Task: estimate the HSE06 on r2SCAN geometries result for an O atom (bonded to 2 In and 1 Zn at 1.91 to 2.06 Å) in amorphous InGaZnO<sub>4</sub> (defect-free, melt-quenched sample 1) (remark: such values missed their lab check; a learned potential made the glass).
Answer: ¹⁷O quadrupolar coupling constant C_Q 6.41 MHz